Calculated properties

With DFT (LDA), we obtain for GaB3P4 [P-43m] an electron band mass of 0.24 m₀.